Formula; Symmetry; System; Theory; Result
RuV2WO10; Pmn2_1; -; DFT (r2SCAN); longest Ru–X distance (X = first-shell neighbor) 1.834 Å
RuAg; Cmmm; at 3 GPa; DFT (PBEsol); "longest Ru–X distance (X = first-shell neighbor) 2.755 Å; relative volume change -1.486 %"
SrRuO3; Imma; -; DFT (PBE); longest Ru–X distance (X = first-shell neighbor) 2.006 Å
Ru2NiAl3; Pmmm; +0.75% uniaxial strain along [100]; DFT (PBE); "longest Ru–X distance (X = first-shell neighbor) 3.056 Å; mean transverse normal strain -0.209 %"
Ru2Br3I3; Amm2; biaxially strained by +1.2% in the (100) plane; PBE+D3(BJ); "longest Ru–X distance (X = first-shell neighbor) 2.984 Å; strain component in the direction normal to (100) -0.276 %"
Mo2Ru5Co; Amm2; biaxially strained by -1% in the (010) plane; DFT (PBE); "longest Ru–X distance (X = first-shell neighbor) 2.828 Å; strain component in the direction normal to (010) 0.785 %"
Ru3Ni; Pmmm; at 2.5 GPa; DFT (PBEsol); "longest Ru–X distance (X = first-shell neighbor) 2.664 Å; relative volume change -0.775 %"
Nb2WRuO8; Cmm2; +1% biaxial strain in the (001) plane; DFT (PBE); "longest Ru–X distance (X = first-shell neighbor) 2.085 Å; strain component in the direction normal to (001) -0.839 %"
TiNbRu2; Pmma; biaxially strained by +1% in the (001) plane; DFT (PBE); "longest Ru–X distance (X = first-shell neighbor) 3.110 Å; strain component in the direction normal to (001) -1.010 %"
Ru2Si; Pnma; -; DFT (r2SCAN); longest Ru–X distance (X = first-shell neighbor) 2.872 Å
RuW2NbO8; Cmmm; -; DFT (PBEsol); longest Ru–X distance (X = first-shell neighbor) 2.046 Å
RuNi3Si8; Cmmm; biaxially strained by -1% in the (001) plane; DFT (PBEsol); "longest Ru–X distance (X = first-shell neighbor) 2.383 Å; strain component in the direction normal to (001) 0.965 %"
RuNiGe2; P2_1; at a pressure of 12 GPa; DFT (PBE); "longest Ru–X distance (X = first-shell neighbor) 2.978 Å; relative volume change -6.159 %"
Ti2Ta2Ru5Al; Amm2; -; DFT (r2SCAN); longest Ru–X distance (X = first-shell neighbor) 3.116 Å
RuCo2NiSi8; C2/m; biaxially strained by -0.5% in the (010) plane; DFT (PBE); "longest Ru–X distance (X = first-shell neighbor) 2.456 Å; strain component in the direction normal to (010) 0.535 %"
Ru2AsS; Pmm2; at a pressure of 5 GPa; DFT-LDA; "longest Ru–X distance (X = first-shell neighbor) 2.909 Å; relative volume change -2.527 %"
Ta3W2Ru5; P2/m; biaxially strained by +2% in the (001) plane; DFT (PBE); "longest Ru–X distance (X = first-shell neighbor) 3.122 Å; strain component in the direction normal to (001) -1.943 %"
marcasite-type RuAs2; Pnnm; at 4 GPa; DFT (PBEsol); "longest Ru–X distance (X = first-shell neighbor) 2.453 Å; relative volume change -2.239 %"
BaSrRu2O6; Amm2; -0.5% biaxial strain in the (010) plane; DFT (PBEsol); "longest Ru–X distance (X = first-shell neighbor) 2.040 Å; strain component in the direction normal to (010) 0.230 %"
RuCu3Al8; C222; biaxially strained by -1% in the (010) plane; DFT-LDA; "longest Ru–X distance (X = first-shell neighbor) 2.545 Å; strain component in the direction normal to (010) 0.912 %"
RuOS; Pmn2_1; biaxially strained by +1.6% in the (001) plane; DFT (PBEsol); "longest Ru–X distance (X = first-shell neighbor) 2.276 Å; strain component in the direction normal to (001) -1.400 %"
marcasite-type RuSb2; Pnnm; -; DFT (PBE); longest Ru–X distance (X = first-shell neighbor) 2.678 Å